First-principles data

Al3CZr5 (space group P6_3/mcm, #193), r2SCAN structure by r2SCAN + Boltzmann transport with a constant mean free path (remark: this method missed its lab check; the bands' parts of the mean Hall coefficient nearly cancel, so unequal scattering could change even its sign; so anisotropic that a polycrystal's value can lie far from the mean) → apparent carrier density from the size of the mean Hall coefficient at 295 K 3.27 ×10²² cm⁻³, Hall mobility at 295 K per nm of mean free path 1.19 cm²/(V s)
clean (110)-oriented RuAl surface, surface Ru atom (bonded to 6 Al and 4 Ru, and to Cl of the adsorbate; level with the adsorbate-free surface's top heavy atom; one of 2 alike) beside reacted HfCl4 (split into Cl3Hf (on Al and Ru) and Cl (on Al and Ru)), coverage 1.00 per nm² by r2SCAN+rVV10 (remark: other products may be lower) → shortest bond length Ru-Al 2.52 Å, longest bond length Ru-Al 2.68 Å, shortest bond length Ru-Ru 2.92 Å, longest bond length Ru-Ru 3.05 Å, bond length Ru-Cl (to the adsorbate) 2.48 Å
rhombohedral germanium(II) telluride, point defect Sr_{Ge} by DD-RSH-CAM (remark: this method missed its lab check) → only stable charge 0.00 e
wurtzite Al0.75Sc0.25N alloyed with Ga at 8.33% of the cation sites, stress-free, one quasi-random Al32Sc12Ga4N48 cell by r2SCAN+rVV10 → effective coordination number of Al 4.0, mean bond length of Al 1.901 Å, effective coordination number of Ga 4.0, mean bond length of Ga 1.956 Å, effective coordination number of Sc 4.0, mean bond length of Sc 2.073 Å
zinc-blende Si0.5Ge0.5, point defect F_{i}, an ordered alloy, charge +1, atom: Ge with 1 F at 1.97 Å and 3 Si at 2.37 Å, 2.0 Å from the defect by r2SCAN ΔSCF (remark: such values missed their lab check; metastable, as the same atoms form a lower defect; one k-point can split like atoms by about 0.3 eV) → core-level Ge 2p binding-energy shift (relative to the perfect crystal) 1.11 eV, initial-state part of the Ge 2p shift (relative to the perfect crystal) 1.11 eV, final-state (screening) part of the Ge 2p shift (relative to the perfect crystal) 0.00 eV
4H-carborundum, H_{i}-O_{C} complex, 4H polytype, charge +1, on the C site with 4 Si at 1.88 to 1.90 Å, atom: C with 4 Si at 1.88 to 1.93 Å, 3.1 Å from the defect by HSE06 ΔSCF on r2SCAN geometries (remark: such values missed their lab check) → core-level C 1s binding-energy shift (relative to the same site in the perfect crystal) 0.69 eV, core-level C 1s binding-energy shift (relative to the mean over C's sites in the perfect crystal) 0.67 eV
gas-phase dissociation PCl2(OtBu) → PCl2 + OtBu by ωB97M-V//ωB97X-D3(BJ) (remark: not checked against measurements) → bond dissociation energy at 0 K 3.72 eV
reorganized amorphous SiO2 surface with fluorine after HF adsorption to a coverage of 0.7 nm⁻², 1.45 nm² cell by r2SCAN+rVV10 (remark: a rebuilt layer, which a real surface needn't reach; one patch of a glass that a learned potential made) → number of broken back bonds in the cell 1
gaseous Hf(NMe2)2, name: bis(dimethylamido)hafnium by ωB97M-V//ωB97X-D3(BJ) (remark: more diffuse functions might bind the anion more; the ion is at best metastable) → Hf 5d share of the extra electron's orbital in the relaxed anion 93 %, share of the extra electron's orbital in the relaxed anion that lies outside the free atoms' occupied shells 6 %, root-mean-square radius of the extra electron's orbital in the relaxed anion 1.8 Å
clean (001) surface of germanium with 2×1 periodicity, reaction SiH4(g) → SiH3* + H* (dissociative adsorption) at neighbouring atoms of two dimers in one row (bare Ge and bare Ge), 2.56 nm² cell by transition-state theory on r2SCAN+rVV10 (remark: this method missed its lab check on barriers; a lower path may exist) → log10 of the rate of crossing the barrier in s⁻¹ (from the gas at 1 Torr, per free site, 300 °C) 0.6, log10 of the rate of crossing the barrier in s⁻¹ (from the gas at 1 Torr, per free site, 400 °C) 0.9, log10 of the rate of crossing the barrier in s⁻¹ (from the gas at 1 Torr, per free site, 500 °C) 1.2, log10 of the rate constant of crossing the barrier in s⁻¹ (from the adsorbed state, 300 °C) 7.1, log10 of the rate constant of crossing the barrier in s⁻¹ (from the adsorbed state, 400 °C) 7.8, log10 of the rate constant of crossing the barrier in s⁻¹ (from the adsorbed state, 500 °C) 8.4
reaction CH3NH2* → CH3NH* + H* on Si-terminated ZrSi2(021) (axes c < a < b) by optB88-vdW//rev-vdW-DF2 (remark: the same calculation in rev-vdW-DF2 missed its lab check) → activation barrier from the adsorbed reactant 0.77 eV, energy of the transition state relative to the gas-phase reactant -0.33 eV
amorphous InGaZnO4 generated with a cooling rate of 3 K/ps, O atom (neighbours Zn at 1.85 Å (which has 4 O), Ga at 1.91 Å (5 O), In at 2.21 Å (6 O); 2.18 Å from the defect) at an O vacancy holding one H (charge +1; as H on metal; the missing O was bonded to 1 In, 1 Ga and 2 Zn; nearest metals Ga at 1.9 Å, Zn at 2.1 Å, Zn at 2.5 Å, In at 2.6 Å and Ga at 3.5 Å) by HSE06 ΔSCF on r2SCAN geometries (remark: not checked against measurements; a learned potential made the glass; without the cell's charged background, about 0.2 eV higher per unit of positive charge) → core-level O 1s binding-energy shift (relative to its element's mean in the defect-free film) -0.68 eV
F2 adsorbed on Si(100)-(2×1), with one Cl on each dimer atom, coverage 0.85 per nm², intact by HSE06-D3//r2SCAN+rVV10 (remark: not checked against measurements; at best metastable, as a reacted form is lower in r2SCAN+rVV10) → adsorption energy (negative if bound) -0.03 eV
bare Co(0001), C atom (in C4H9S; bonded to 3 H and C) of reacted BuSH (split into C4H9S (on Co) and H (on Co)), coverage 1.19 per nm² by PBEsol ΔSCF on r2SCAN+rVV10 geometries (remark: not checked against measurements; other products may be lower; the hole is probably overscreened in this small cell) → core-level C 1s binding-energy shift (relative to C bonded to 3 H and C in gaseous BuSH, after adding the adsorbate-free surface's work function) -1.11 eV
amorphous indium gallium zinc oxide with an atomic ratio of In:Ga:Zn = 1:1:2, O atom (neighbours Ga at 1.92 Å (which has 4 O), Zn at 1.99 Å (4 O), Zn at 2.06 Å (4 O), In at 2.28 Å (6 O); 2.36 Å from the defect) at an O vacancy holding one H (charge +1; as H on metal; the missing O was bonded to 2 Ga and 1 Zn; nearest metals Ga at 1.7 Å, Ga at 1.9 Å, Zn at 2.0 Å, In at 3.2 Å and Zn at 3.4 Å) by HSE06 on r2SCAN geometries (remark: such values missed their lab check; a learned potential made the glass) → quadrupole coupling C_Q of ¹⁷O 2.43 MHz, field-gradient asymmetry η 0.21
dissociative electron attachment to gas-phase InCl3(PH3) yielding Cl⁻ and InCl2(PH3) by ωB97M-V//ωB97X-D3(BJ) (remark: not checked against measurements) → thermochemical threshold energy at 0 K 0.35 eV
C2H5(a) → CH3(a) + CH2(a) on the ruthenium (10-15) surface by harmonic transition-state theory on r2SCAN+rVV10//rev-vdW-DF2 (remark: the same calculation in rev-vdW-DF2 missed its lab check on barriers) → log10 of the forward rate constant in s⁻¹ (200 °C) 2.7, log10 of the forward rate constant in s⁻¹ (300 °C) 4.7, log10 of the forward rate constant in s⁻¹ (400 °C) 6.1, log10 of the backward rate constant in s⁻¹ (300 °C, per site at unit coverages) 0.2
bcc Mo(100) roughened by 0.5 monolayer of its own atoms on random lattice sites and then under a thin melt-quenched MoO3 layer, layer of 43 atoms per nm², mean of 2 samples, 159 Å² surface cell by DFT (r2SCAN) (remark: a learned potential made the layer; the bare face reconstructs in this cell) → mean Mo-Mo bond length between added atoms and the substrate 2.94 Å, mean Mo-O bond length between added atoms and the substrate 2.11 Å
wurtzite GaN alloyed with Lu at 16.7% of the cation sites, stress-free, one quasi-random Ga40Lu8N48 cell, uniform polarization reversal through the layered hexagonal structure by r2SCAN+rVV10 (remark: this method missed its lab check; real films switch at far lower fields) → intrinsic coercive field from the path's steepest slope (forward) 31.1 MV/cm, intrinsic coercive field from the path's steepest slope (backward) 30.9 MV/cm
reaction Co(acac)2* → Co(CH3C(O)CHC(CH2)O)(acac)* + H* on Co/Si-terminated CoSi(100), acac: acetylacetonate by rev-vdW-DF2 (remark: this method missed its lab check) → activation barrier from the adsorbed reactant 0.61 eV, energy of the transition state relative to the gas-phase reactant -2.29 eV
Mo(110)-(2×1) with 0.5 ML of O in threefold hollow sites, surface Mo atom (bonded to H, O and 10 Mo; 1.1 Å below the adsorbate-free surface's top heavy atom) beside intact adsorbed SiHMe3, coverage 0.89 per nm² by r2SCAN on r2SCAN+rVV10 geometries (remark: at best metastable, as a reacted form is lower) → Bader charge of Mo (ground state) 0.44 e, Bader charge of Mo (with the core hole, counting its charge) 0.00 e
monoclinic diarsenic triselenide, point defect Mo_{As}, on the 4e site with 3 Se neighbours at a mean 2.43 Å by hybrid DFT (HSE06) (remark: a lower state may be missing; less sure for a partly filled d or f shell) → transition level above valence band (+1/0) 0.53 eV, transition level below conduction band (+1/0) 1.53 eV, transition level above valence band (0/-1) 1.65 eV, transition level below conduction band (0/-1) 0.41 eV
fluorinated (0001)-oriented alpha-phase Al2O3, fluorine areal density 10.2×10¹⁴ cm⁻², reaction AlBr* + F* + HBr(g) → AlBr2* + HF(g) at a top Al atom (originally bonded to 3 F and 3 O), in a rebuilt form of the surface, 1.37 nm² cell by ωB97M-V//r2SCAN+rVV10 (remark: not checked against measurements; the starting site has a lower form; the surface has many rebuilt forms, and lower ones may exist) → reaction energy of the ligand's uptake 0.30 eV
single gas-phase pair of neutral Zn and Y atoms, lowest electronic state found by scalar-relativistic r2SCAN → highest occupied orbital energy (1.2 Å apart) -3.10 eV, highest occupied orbital energy (1.3 Å apart) -3.24 eV, highest occupied orbital energy (1.4 Å apart) -3.37 eV, highest occupied orbital energy (1.5 Å apart) -3.47 eV, highest occupied orbital energy (1.6 Å apart) -3.56 eV, highest occupied orbital energy (1.8 Å apart) -3.57 eV
perovskite SrTiO3 with 1 Sc for Ti and 1 interstitial H in 4 formula units, lowest arrangement found, stress-free, space group P1 by DD-PBE0 on r2SCAN+rVV10 geometries (remark: not checked against measurements) → calculated band gap 3.6 eV
the gas-phase reaction Al(Me-amd)I2 → Al(Me-amd)I + I, Me-amd: N,N'-dimethylacetamidinate by ωB97M(2)//PBE0-D3(BJ) (remark: not checked against measurements) → reaction enthalpy at 298 K 365.2 kJ/mol
bare Rh(111), Ru atom (in C8H10O2Ru; bonded to 6 C, and to Rh of the surface) of the adsorbed product of the step Ru(dmbd)(CO)3 → Ru(dmbd)(CO)2* + CO* (dmbd = 2,3-dimethylbutadiene), coverage 1.01 per nm² by PBEsol ΔSCF on r2SCAN+rVV10 geometries (remark: not checked against measurements; the product may have lower forms; less sure for a transition metal in a compound) → core-level Ru 3d5/2 binding-energy shift (relative to Ru bonded to 7 C in gaseous Ru(dmbd)(CO)3, after adding the adsorbate-free surface's work function) -1.91 eV
reaction Ti(OH)3-OTi(OH)3 + HO2⁻ (aq, Ti-O cleavage, anion O-O bond kept, TiO2 cluster model), 3 further explicit waters, etchant at 1 mol/L, a path on which the metal first binds the new group by ωB97M-V/C-PCM//B3LYP-D4 (remark: this method missed its lab check; the metal has fewer neighbors than in many solids, so may react far more easily than its film; the metal may hold too few waters; ωB97M-V's barriers on metals are below measured ones; forms with a further bridge, which can be much lower, were left out) → Gibbs energy barrier at 25 °C (largest rise from the reactants or any minimum reached first) 50.6 kJ/mol, log10 of the Eyring rate per bond in s⁻¹ (25 °C, 1 mol/L of etchant) 3.9
hydroxylated monoclinic ZrO2(-111), with 4.5 bridging OH per nm², reaction [C4H9O]* + Ru(tmm)(CO)3 → [C4H9O]Ru(tmm)(CO)2* + CO (Ru(tmm)(CO)3 = tricarbonyl(trimethylenemethane)ruthenium) at a full inhibitor layer of butanal (bound by butanal + H* → C4H9O*; 3.0 per nm²), less one molecule per cell,, 1.33 nm² cell, gas at 10 Pa by transition-state theory on optB88-vdW//r2SCAN+rVV10 (remark: not checked against measurements; an unconfirmed saddle; with estimated vibrations) → log10 of the rate constant of the reaction from the adsorbed state in s⁻¹ (250 °C) -6.1
the aqueous equilibrium [MoO4]²⁻ + C2H2O4 ⇌ [MoO3(C2O4)]²⁻ + H2O, ligand, in any protonation state: oxalate by r2SCAN-D4/SMD//B3LYP-D4 with no outer waters (remark: not checked against measurements, and ωB97M-V/SMD's mean absolute error on binding constants is 8.1 log units) → log10 of the equilibrium constant at 25 °C 13.4
the 180° domain wall on (11-20) in wurtzite Al0.917Sc0.083N, the armchair inversion boundary, one random arrangement of 240 sites by LDA on r2SCAN+rVV10 geometries (remark: not checked against measurements) → wall energy 273 mJ/m², mean barrier for the wall to move one step, held flat 268 mJ/m²
shorted thin-film capacitor of wurtzite-structured Al0.67Sc0.33N(0001) with Ti-terminated TiC(111) as top and bottom electrodes, 8 cation planes thick, ordered alloy with zigzag chains of the rarer cation, rock-salt TiC strained to fit the film, abrupt single-domain model by LDA on r2SCAN+rVV10 geometries (remark: not checked against measurements; the electrode is strained by up to 7.1%; a band edge is near the Fermi level in r2SCAN+rVV10, so carriers may spill into the film) → out-of-plane electric field in the film (negative if it opposes the polarization) -2.1 MV/cm